DFT results

mBJ+SOC predicts that TlYbF3 (thallium ytterbium fluoride) (Pm-3m, No. 221) (remark: 4f levels left out) has a theoretical band gap of 5.72 eV.
DFT-PBEsol gives TlMnF3 (thallium manganese fluoride) (Pm-3m, No. 221) (+2% uniaxial strain along [001]) (remark: doubtful) a mean electron effective mass of 0.48 m_e.
rev-vdW-DF2 predicts that GaAlS3 (gallium aluminum sulfide) (Cmc2_1, No. 36) has a hole mass (harmonic mean over directions) of 0.785 m_e.
MACE-MPA-0+D3(BJ) (machine-learned potential) predicts that Hg6Mg2S5Se3 (P3m1, No. 156) (+2.4% biaxial strain in the (11-20) plane, other dimensions held) has an energy relative to the unstrained cell of 10.17 meV/atom and a mean in-plane stress, positive in tension of 2.453 GPa.
MEAM (force field) predicts that intermetallic MnFe2 (Fmmm, No. 69) (-0.8% biaxial strain in the (001) plane) has an energy relative to the unstrained cell of 1.563 meV/atom and a mean in-plane stress, positive in tension of -2.684 GPa.
DFT (r2SCAN) predicts that half-Heusler TiPtGe (F-43m) (+1.2% biaxial strain in the (110) plane) has a volume of 17.8 Å³/atom.
DFT-PBEsol gives MgCuSe2 (magnesium copper selenide) (P-6m2, No. 187) an elastic constant C13 of 28.91 GPa, an elastic constant C33 of 139.0 GPa, an elastic constant C44 of 11.83 GPa, a Poisson's ratio (Hill average) of 0.395, a longitudinal speed of sound in a polycrystal of 4.176 km/s and a transverse speed of sound in a polycrystal of 1.738 km/s.
DFT (r2SCAN) predicts that intermetallic Ag7Pb3 (C2/m, No. 12) has a lattice constant a of 15.81 Å, a lattice constant b of 4.331 Å, a lattice constant c of 6.236 Å, a density of 10.99 g/cm³, a mean distance to the nearest neighbour of 2.989 Å and a β of the conventional cell of 103.0 °.
DFT (r2SCAN) gives intermetallic ScCo2Ga4 (R-3m, No. 166) a volume of 14.5 Å³/atom.
LDA (VWN) gives Fe6GaGe (iron gallium germanide) (P4/mmm, No. 123) a net magnetic moment of 1.66 μB/atom.
DFT (r2SCAN) predicts that AsGe2Mg2P3 (Amm2, No. 38) (P1 order with 50% unlike pairs) has a volume of 23.1 Å³/atom.
HSE06+D3(BJ) predicts that C2H6Hg (P2_1/c, No. 14) (remark: doubtful) has a mean electron effective mass of 1.05 m_e.
DFT (r2SCAN) gives W2NbAl5 (I4/mmm) an elastic constant C33 of 260.8 GPa, an elastic constant C44 of 104.8 GPa and a Poisson's ratio (Hill average) of 0.326.
DFT-PBEsol gives CoGeIrSi3 (R3m, No. 160) a volume of 14.3 Å³/atom.
DFT-PBEsol predicts that Zr5Ga2C3 (R-3m) has a formation energy of -0.85 eV/atom.
HSE06+D3 gives OCl2 (I41/amd) (at 1 GPa) a theoretical smallest direct gap of 3.115 eV.
hybrid DFT (HSE06) predicts that Bi2La4Sb2YZr3 (C2, No. 5) has a theoretical band gap of 0.00 eV.
PET-OMat-S (machine-learned potential) gives Cs4AuH3 (cesium gold hydride) (Fmmm, No. 69) (Fmmm order) an energy relative to the Pmmm order of 1.404 meV/atom.
WC predicts that intermetallic Ni4CuAl3 (Pmmm, No. 47) has a density of states within about 0.2 eV of the Fermi level of 0.579 states/eV per atom.
DFT-PBEsol predicts that CoCuAl (Imma) has a density of states within about 0.2 eV of the Fermi level of 1.087 states/eV per atom and a spin polarisation near the Fermi level of -60.23 %.
r²SCAN+rVV10 gives SSn2Te (Amm2, No. 38) (on the lattice of Pb2STe) a theoretical smallest direct gap of 0.720 eV.
DFT (r2SCAN) predicts that Ge3Si4Sn (Amm2, No. 38) (at 2 GPa) has a volume of 22.2 Å³/atom.
r²SCAN+rVV10 gives Hf4S8Te2V (P3m1, No. 156) a volume of 23.2 Å³/atom.
PET-OMAD-S (machine-learned potential) gives CaNS3 (R-3, No. 148) (remark: doubtful: it includes the strain energy of another functional's geometry) a formation energy of -0.44 eV/atom.
PBEsol+DMFT gives intermetallic ErCr2Ga2 (I4/mmm, No. 139) a largest lasting moment of a d shell in the paramagnet of 0.903 μB, a largest instantaneous moment of a d shell of 2.337 μB and a mass enhancement of the quasiparticles of 1.783.
DFT-PBEsol gives intermetallic Pd3Cu3Ga2 (Pmmm, No. 47) an elastic Debye temperature of 350.0 K.
DFT (r2SCAN) predicts that KBaI2Br (Pmmm) (at 1.5 GPa, started as Pmmm) has a lattice constant a of 4.528 Å, a lattice constant b of 5.953 Å, a lattice constant c of 8.717 Å, a density of 3.606 g/cm³, a mean distance to the nearest neighbour of 3.379 Å and a shortest distance from Ba to another atom of 2.976 Å.
DFT-PBEsol predicts that VP (I41md) has a shear modulus (Hill average) of 121.8 GPa, a Young's modulus (Hill average) of 302.3 GPa, an elastic constant C11 of 334.4 GPa, an elastic constant C12 of 176.6 GPa, an elastic constant C13 of 119.3 GPa and an elastic constant C33 of 275.7 GPa.
optB88-vdW predicts that intermetallic MnRh2Cd4 (P4/mmm, No. 123) (remark: doubtful: it includes the strain energy of another functional's geometry) has a formation energy of 0.01 eV/atom.
M05-2X gives RbCrVCl6 (rubidium chromium vanadium chloride) (P-31c, No. 163) a largest spin moment on one atom of 3.072 μB.
TPSS predicts that CaMgCo2Si2 (calcium magnesium cobalt silicide) (P-3m1, No. 164) (at 9 GPa) has a net magnetic moment of 0.14 μB/atom.
DFT-PBEsol predicts that intermetallic CoAu2AgIn2 (R3m, No. 160) (remark: doubtful: it relaxed to a cell whose proportions differ from the given one's by over 8%) has a formation energy of 0.16 eV/atom.